Simulation summary

- BaLiS3Sc (Cmcm): hybrid DFT (HSE06) highest vibration at Γ, without the longitudinal shift, in HSE06 469 cm⁻¹, scattering efficiency of the strongest Raman line between 150 and 450 cm⁻¹ in HSE06 155.2 10⁻⁹ per cm and steradian, scattering efficiency of all the Raman lines between 150 and 450 cm⁻¹, longitudinal ones aside, in HSE06 401.4 10⁻⁹ per cm and steradian, share of the strongest Raman line between 150 and 450 cm⁻¹ in the spectrum's area, in HSE06 32 %, strongest Raman line between 150 and 450 cm⁻¹ in HSE06 164 cm⁻¹